1. orthorhombic MgNiGaO4 (space group Imma, #74), ε_biax = +0.5% in the (100) plane: GGA-PBEsol net magnetic moment μ 0.14 Bohr magnetons per atom